DFT results

Cs2KBi (P63/mmc) (pair: Cs K) was studied in a learned potential, in random cells that it relaxed and DFT didn't, where its E_ord (MLIP energies, cells relaxed with the MLIP and not DFT) equals 33 meV per atom.

tetragonal CaCo₂Si₂ (I4/mmm) (pair: Co Si) was studied in a learned potential, in random cells that it relaxed and DFT didn't, where its E_ord (MLIP energies, cells relaxed with the MLIP and not DFT) equals 341 meV per atom.